## YNiGe2 in R-3m
OFR2 results
formation energy per atom: -0.69 eV per atom